1. Mg3Ni2Ge [Fd-3m]: r²SCAN unscreened plasma energy of free electrons 4.24 eV, lowest plasmon 15.66 eV, plasmonic quality −ε1/ε2 at 633 nm 0.49, sunlight absorbed by an opaque piece 37 %, daylight through a 10 nm film 21 %, mean interband ε2 from 800 to 2500 nm 35
2. CuHfSnS3 [Pmma]: r2SCAN+rVV10 unscreened plasma energy of free electrons 3.02 eV, least unscreened plasma energy over polarisations 1.00 eV, lowest plasmon 19.15 eV, interband onset 0.73 eV, sunlight absorbed by an opaque piece 61 %, daylight through a 10 nm film 50 %